Computed values

Compound  Space group  Method  Remark  Pugh ratio (K/G)  v_l [km/s]  Shear sound velocity [km/s]  Debye velocity [km/s]  T_Debye [K]  Minimum lattice thermal conductivity κ_min [W m⁻¹ K⁻¹]
tetragonal MgSrAsF  No. 129  r2SCAN  -  1.65  4.81  2.78  3.09  335  0.76
Sc3Au2Zn  P-3m1  r2SCAN  metallic, and in good metals electrons carry most of the heat  2.49  4.30  2.20  2.46  274  0.68
perovskite NiYbO3  No. 14  r²SCAN+U  -  2.29  5.87  3.08  3.45  471  1.4
EuH2  P63/mmc  r2SCAN  -  1.58  3.68  2.16  2.39  306  0.82
tetragonal CuPd4Sc5  No. 123  r2SCAN  metallic, and in good metals electrons carry most of the heat  2.92  5.02  2.43  2.73  312  0.81
monoclinic ZnRh2Ni8  No. 12  r2SCAN  metallic, and in good metals electrons carry most of the heat  2.20  5.88  3.13  3.49  462  1.3
tetragonal BiNb3Ti4  No. 123  r2SCAN  metallic, and in good metals electrons carry most of the heat  2.91  4.78  2.32  2.61  294  0.75
Nb2RhAl3  P63/mmc  r2SCAN  metallic, and in good metals electrons carry most of the heat  1.74  6.83  3.90  4.33  519  1.3
orthorhombic iron tetraboride (FeB4)  No. 71  r2SCAN  metallic, and in good metals electrons carry most of the heat  1.29  11.3  6.95  7.66  1181  3.8
tetragonal Zr3PbO8  No. 121  r2SCAN  -  3.82  5.79  2.55  2.88  377  1.2
triclinic V2O3F3  No. 1  r²SCAN+U  -  0.64  5.05  3.59  3.89  499  1.3
monoclinic AgLa3C  No. 12  r2SCAN  -  2.59  3.09  1.56  1.75  172  0.38